First-principles data

TaRu2Si in P4/mmm
functional: DFT-PBEsol
minimum optical phonon frequency ω$_{min}$ at the Γ point (imaginary modes negative): 131.6 cm⁻¹